First-principles data

1. GeSi₂ in P3̄m1, +2.4% biaxial strain in the (0001) plane: HSE06 hybrid DFT perpendicular strain ε⊥ along the (0001) normal -0.649 %
2. C15 PuPt₂: rMS-RPBEl magnetic moment 1.71 Bohr magnetons per atom
3. La₄SnTeSe₂ in I4/mmm: SevenNet-0 (machine-learned potential) ΔHf -1.57 eV/atom
4. MgGaAlS₃Se in Cm: HSE06 hybrid DFT ΔHf -1.12 eV/atom
5. KCaSbBr₂Cl₄ in C2: DFT (PBEsol) theoretical band-gap energy 3.26 eV
6. manganese telluride Mn₅Te₄ in I4/m: DFT (PBEsol) volume 18.4 A^3/atom
7. neptunium osmium silicide NpOs₂Si₂ in I4/mmm: HSE06 hybrid DFT electronic DOS in a window of about ±0.2 eV centered on the Fermi energy 0.355 states/eV per atom, electron spin polarization in an energy window around EF 4.74 %, maximum local spin moment 3.679 μ_B
8. potassium rhenium bromide KReBr₆ in R3̄: OFR2 (remark: doubtful: it includes the strain energy of another functional's geometry) ΔHf -0.86 eV/atom